Calculated properties

1. Si2CN4 (space group Aea2), Br on N's site, on the 8b site with 1 C neighbours at a mean 1.21 Å: HSE distance from the Br atom to its nearest neighbour, C (charge +2) 1.74 Å, displacement of the Br atom from the lattice site (charge +2) 1.66 Å, distance from the Br atom to its nearest neighbour, Si (charge 0) 2.17 Å, displacement of the Br atom from the lattice site (charge 0) 0.79 Å